Task: estimate the DFT-PBEsol result for a (0 0 1) slab of B1 YAs (11.5 Å thin film).
Answer: calculated energy gap 0.0 eV

Task: estimate the PET-OMat-S (machine-learned potential) result for C3 Hf1 Nb1 Ta1 (space group Imm2).
Answer: bulk modulus B_0 276 GPa

Q: What does DFT-PBE give for substitutional Zr on the Ti site (ZrTi) in Co6 Ti1 W1 (space group P4/mmm) (substituted fraction x = 1/4)?
A: The mean density of states in a window of roughly ±0.4 eV centred on E_F is 1.085 states/eV per atom.

Q: What does MACE-MPA-0 (machine-learned potential) give for As2 Cu2 Mn1 Ni1 (space group P21/m)?
A: The E_f is -0.1 eV atom⁻¹.

Q: What does DFT-PBE give for the (100) surface of MoMn (space group Cmmm) (6.2 Å film)?
A: The mean density of states in a window of roughly ±0.2 eV centred on E_F is 1.266 states/eV per atom, the spin polarization near the Fermi level is -18.93 % and the maximum local spin moment is 3.609 Bohr magnetons.

Task: estimate the DFT (r2SCAN) result for substitutional Te on the P site (TeP) in Fe1 Nb1 P1 (space group F-43m) (with 12.5% tellurium).
Answer: lattice constant a 5.583 Å, average distance from the impurity site to the 4 nearest atoms 2.473 Å and ΔV/V (per-atom volumes) 3.081 %

Task: estimate the DFT (LDA) result for alpha′-CoFe.
Answer: net magnetic moment μ 2.2 μB/atom
When it is measured, the saturation moment per atom is 2.35 μB (CuZn type, 0 K, ordered state).

Task: estimate the DFT-PBE result for substitutional Pb on the Na site (PbNa) (site 1 of 4) in Br1 Cl5 Na6 (space group P2/m) (substituted fraction x = 1/12).
Answer: net μ_spin per cell 0.999 Bohr magnetons and maximum local spin moment 0.318 Bohr magnetons